First-principles data

In experiments on unstrained Nb2O5 (phase not stated), the electron mass is 3 m_e (density-of-states). According to GGA-PBE, orthorhombic Nb<sub>2</sub>O<sub>5</sub> (space group Pmmn) ((010) in-plane biaxial strain of +0.75%) has an electron effective mass of 0.68 m₀. At the GGA-PBE level, trigonal Rb<sub>2</sub>ZrWCl<sub>6</sub> (space group P-3m1) shows an electron effective mass of 0.09 m₀. At the GGA-PBE level, La2AsF2Cl (space group P4mm) shows an electron effective mass of 0.25 m₀. At the WC level, NaCl-type SrTe (+3% (001) biaxial strain, out-of-plane dimension fixed) (remark: doubtful) shows an electron effective mass of 0.36 m₀. At the revTPSS level, tetragonal Pb<sub>2</sub>HfSnO<sub>6</sub> (space group P4/mmm) (under an applied pressure of 20 GPa) (remark: doubtful) shows an electron effective mass of 0.25 m₀. According to GGA-PBE, monoclinic GeSi<sub>2</sub>N<sub>4</sub> (space group Pm) (-3% strain along the [001] axis, no transverse cell relaxation) has an electron effective mass of 0.41 m₀. At the GLLB-SC level, In4AlP5 (space group Imm2) (at 2 GPa) shows an electron effective mass of 0.12 m₀. According to rev-vdW-DF2, hexagonal BN (space group P-6m2) ((0001) in-plane biaxial strain of +1.5%) (remark: doubtful: the k-points may have missed a band edge, or a crossing of bands) has an electron effective mass of 0.82 m₀. Measurements on unstrained CdSe (P63mc) find an electron mass of 0.13 m_e (at Γ). According to LDA (VWN), hexagonal CdSe ((0001) in-plane biaxial strain of -1.2%) (remark: doubtful: the gap is so narrow that the bands may be inverted) has an electron effective mass of 0.03 m₀. According to AM05, LaBiSc2O6 (space group P-3m1) has an electron effective mass of 0.53 m₀. According to MS2, rhombohedral RbSn<sub>2</sub>As<sub>3</sub>O<sub>12</sub> (space group R-3) has an electron effective mass of 0.40 m₀. At the PBE+D3(BJ) level, In3GaSe2S2 (space group P3m1) (+1.5% biaxial strain in the (0001) plane) shows an electron effective mass of 0.14 m₀.